SevenNet-l3i5+D3(BJ) (machine-learned potential) predicts that ZrP$_2$O$_6$F$_2$ [P-3m1] (remark: without LO-TO splitting) has a highest zone-center phonon frequency of 1112 cm-1.
MACE-MPA-0 (machine-learned potential) predicts that SnNb$_2$Ti [F-43m] (remark: without LO-TO splitting) has a highest zone-center phonon frequency of 235 cm-1.
PBEsol predicts that Hf$_3$CSb [Cmcm] (remark: without LO-TO splitting) has a highest zone-center phonon frequency of 606 cm-1.
PBEsol gives Zr$_6$N$_5$ [C2/m] (remark: without LO-TO splitting) a highest zone-center phonon frequency of 556 cm-1.
PET-MAD-S 1.6 (machine-learned potential) gives SrPdIn [P-62m] (remark: without LO-TO splitting) a highest zone-center phonon frequency of 152 cm-1.
PBEsol gives Ag$_3$Pt$_2$Sc$_3$ [P-62m] (remark: without LO-TO splitting) a highest zone-center phonon frequency of 264 cm-1.
EAM (force field) predicts that Mo$_3$W$_4$ [R3m] (remark: without LO-TO splitting) has a highest zone-center phonon frequency of 246 cm-1.
PBEsol predicts that Ni$_2$PtCoFe$_2$ [P4mm] (remark: without LO-TO splitting) has a highest zone-center phonon frequency of 285 cm-1.
PBEsol gives Sc5Si2Te2 [Cmce] (remark: without LO-TO splitting) a highest zone-center phonon frequency of 318 cm-1.
PET-MAD-S 1.6 (machine-learned potential) gives RhMg$_2$Sr [R3m] (remark: without LO-TO splitting) a highest zone-center phonon frequency of 326 cm-1.
PBEsol predicts that CuAg$_2$Mg [Fm-3m] (remark: without LO-TO splitting) has a highest zone-center phonon frequency of 259 cm-1.
MACE-MPA-0 (machine-learned potential) gives Sc$_5$C [R-3m] (remark: without LO-TO splitting) a highest zone-center phonon frequency of 425 cm-1.
PBEsol gives Pt$_2$V$_3$Nb$_3$ [R32] (remark: without LO-TO splitting) a highest zone-center phonon frequency of 289 cm-1.
PET-OMat-S (machine-learned potential) gives Ca6ZnAl [I4/mmm] (remark: without LO-TO splitting) a highest zone-center phonon frequency of 206 cm-1.
PET-OMAD-S (machine-learned potential) predicts that TaSi2C3 [I-4m2] (remark: without LO-TO splitting) has a highest zone-center phonon frequency of 801 cm-1.
PET-OMat-S (machine-learned potential) gives Fe2CoB2 [P4/mbm] (remark: without LO-TO splitting) a highest zone-center phonon frequency of 706 cm-1.
PBEsol predicts that CdNa$_2$STe [P3m1] (remark: without LO-TO splitting) has a highest zone-center phonon frequency of 252 cm-1.
r2SCAN gives Cu$_2$Au$_8$Mn [C2/m] (remark: without LO-TO splitting) a highest zone-center phonon frequency of 182 cm-1.
SevenNet-0 (machine-learned potential) gives Ga$_2$IrLa$_5$ [Pbam] (remark: without LO-TO splitting) a highest zone-center phonon frequency of 118 cm-1.
rVV10 predicts that SnTaSe$_4$ [C2/m] (remark: without LO-TO splitting) has a highest zone-center phonon frequency of 200 cm-1.
EAM (force field) gives Cu$_2$Ni$_3$Co [P3m1] (remark: without LO-TO splitting) a highest zone-center phonon frequency of 311 cm-1.
PET-OMat-S (machine-learned potential) gives CuLaSrTe$_3$ [P2$_1$/m] (remark: without LO-TO splitting) a highest zone-center phonon frequency of 148 cm-1.
PET-OMAD-S (machine-learned potential) gives Ag$_2$AuMg$_3$ [P4/mmm] (remark: without LO-TO splitting) a highest zone-center phonon frequency of 263 cm-1.
PBEsol predicts that CuNiPd [I4mm] (remark: without LO-TO splitting) has a highest zone-center phonon frequency of 252 cm-1.